According to RPBE on rescaled r2SCAN geometries, a freestanding [111]-oriented nanowire, 1.22 nm in diameter, of Ir in #225 (55-atom repeat unit) (remark: this method missed its lab check on elements' work functions) has a work function of 4.81 eV.
At the rev-vdW-DF2 level, an adlayer of N(CH3)2 on Al-terminated γ-TiAl(110) (1.37 nm² cell) shows a φ (coverage 2.9 nm⁻²) of 3.27 eV, an average Bader charge per adsorbate at a coverage of 2.9 nm⁻² of -0.95 e, a φ (coverage 3.7 nm⁻²) of 3.38 eV, an average Bader charge per adsorbate at a coverage of 3.7 nm⁻² of -0.92 e, a φ (coverage 4.4 nm⁻²) of 3.45 eV and an average Bader charge per adsorbate at a coverage of 4.4 nm⁻² of -0.89 e.
According to rev-vdW-DF2, an adlayer of NO on Al/Ir-terminated IrAl(110) (1.02 nm² cell) (remark: at best metastable in rev-vdW-DF2) has a φ (coverage 13.7 nm⁻²) of 6.65 eV and an average Bader charge per adsorbate at a coverage of 13.7 nm⁻² of -0.57 e.
At the RPBE on rescaled r2SCAN geometries level, a free-standing 3.08 nm thick (100) film of Ag in Fm-3m (15 atomic layers) (remark: this method missed its lab check on elements' work functions) shows a work function of 4.02 eV.
At the rev-vdW-DF2 level, SiH(ads) on CoSi(100), mixed Co–Si termination (slab area 1.17 × 10⁻¹⁴ cm² per cell) shows a φ (coverage 0.9 nm⁻²) of 4.97 eV, an average Bader charge per adsorbate at a coverage of 0.9 nm⁻² of 0.08 e, a φ (coverage 2.6 nm⁻²) of 4.75 eV, an average Bader charge per adsorbate at a coverage of 2.6 nm⁻² of 0.17 e, a φ (coverage 5.1 nm⁻²) of 4.66 eV and an average Bader charge per adsorbate at a coverage of 5.1 nm⁻² of 0.18 e.
At the r2SCAN level, a freestanding [110]-oriented nanowire, 0.57 nm in diameter, of titanium nitride TiN in #225 (8-atom Ti4N4 repeat unit) (remark: this method missed its lab check on elements' work functions; magnetic here, unlike the bulk, perhaps spuriously) shows a work function of 3.74 eV.
At the r2SCAN level, an isolated 0.59 nm thick (101) slab of tungsten silicide WSi2 in #139 (slab of 6 atomic layers cleaved to leave Si 0.99 Å above the underlying W plane on each face) (remark: this method missed its lab check on elements' work functions) shows a work function of 5.05 eV.
At the rev-vdW-DF2 level, an adlayer of atomic C on Si-terminated tetragonal MoSi2(112) (1.24 nm² cell) (remark: the surface itself rearranges; may be far too high, as forms that rebuild the surface were set aside) shows a φ (coverage 7.3 nm⁻²) of 4.87 eV, an average Bader charge per adsorbate at a coverage of 7.3 nm⁻² of -2.10 e, a φ (coverage 8.9 nm⁻²) of 4.91 eV and an average Bader charge per adsorbate at a coverage of 8.9 nm⁻² of -2.15 e.
According to rev-vdW-DF2, surface-bound C2H4 on the (211) facet of rhodium (slab area 1.07 × 10⁻¹⁴ cm² per cell) has a φ (coverage 3.7 nm⁻²) of 4.36 eV, an average Bader charge per adsorbate at a coverage of 3.7 nm⁻² of -0.15 e, a φ (coverage 4.7 nm⁻²) of 4.34 eV, an average Bader charge per adsorbate at a coverage of 4.7 nm⁻² of -0.16 e, a φ (coverage 5.6 nm⁻²) of 4.36 eV and an average Bader charge per adsorbate at a coverage of 5.6 nm⁻² of -0.17 e.
According to rev-vdW-DF2, NH3(ads) on HfN(100), mixed Hf–N termination (slab area 1.03 × 10⁻¹⁴ cm² per cell) (remark: the program warned about an electronic state) has a φ (coverage 3.9 nm⁻²) of 2.49 eV, an average Bader charge per adsorbate at a coverage of 3.9 nm⁻² of -0.11 e, a φ (coverage 4.9 nm⁻²) of 2.58 eV, an average Bader charge per adsorbate at a coverage of 4.9 nm⁻² of -0.17 e, a φ (coverage 5.8 nm⁻²) of 2.58 eV and an average Bader charge per adsorbate at a coverage of 5.8 nm⁻² of -0.16 e.
At the r2SCAN level, an isolated 0.47 nm thick (110) slab of Nb in #229 (number of atomic layers N = 2) (remark: this method missed its lab check on elements' work functions) shows a work function of 4.48 eV.
At the rev-vdW-DF2 level, surface-bound CH3 on the (0001) facet of ruthenium (slab area 1.02 × 10⁻¹⁴ cm² per cell) shows a φ (coverage 5.9 nm⁻²) of 3.84 eV, an average Bader charge per adsorbate at a coverage of 5.9 nm⁻² of -0.32 e, a φ (coverage 6.9 nm⁻²) of 4.08 eV, an average Bader charge per adsorbate at a coverage of 6.9 nm⁻² of -0.31 e, a φ (coverage 7.9 nm⁻²) of 4.34 eV and an average Bader charge per adsorbate at a coverage of 7.9 nm⁻² of -0.29 e.
According to rev-vdW-DF2, a layer of atomically adsorbed carbon on the (010) face of NiSi terminated by Ni and Si (indexed with b < a < c) (slab area 1.16 × 10⁻¹⁴ cm² per cell) has a φ (coverage 6.9 nm⁻²) of 5.15 eV and an average Bader charge per adsorbate at a coverage of 6.9 nm⁻² of -1.87 e.
According to r2SCAN+rVV10, a full inhibitor layer of 1,3-diisopropylimidazol-2-ylidene (bound by IiPr → C9H15N2* + ½ H2) on bare W(110) (1.48 nm² cell, 1.3 molecules per nm²) has a work function of 2.97 eV.
According to RPBE on rescaled r2SCAN geometries, an isolated 2.97 nm thick (111) slab of cobalt silicide CoSi2 in #225 (29 atomic layers, symmetric Si termination, as-cut d12 = 1.53 Å to the subsurface Si layer) (remark: this method missed its lab check on elements' work functions) has a work function of 5.43 eV.
According to rev-vdW-DF2, a layer of adsorbed CH3C on Si-terminated ZrSi2(021) (lattice parameters c < a < b) (slab area 0.92 × 10⁻¹⁴ cm² per cell) has a φ (coverage 1.1 nm⁻²) of 4.56 eV, an average Bader charge per adsorbate at a coverage of 1.1 nm⁻² of -1.70 e, a φ (coverage 2.2 nm⁻²) of 4.28 eV, an average Bader charge per adsorbate at a coverage of 2.2 nm⁻² of -1.70 e, a φ (coverage 3.3 nm⁻²) of 4.01 eV and an average Bader charge per adsorbate at a coverage of 3.3 nm⁻² of -1.70 e.